First-principles data

- Pd4Zn5Zr in P4/mmm: GGA-PBEsol electronic density of states near the Fermi level (within about 0.2 eV) 0.412 states/eV per atom
- L10 PtV, (110) surface plane, 17.0 Å thick layer: r2SCAN+SOC work function Φ 4.8 eV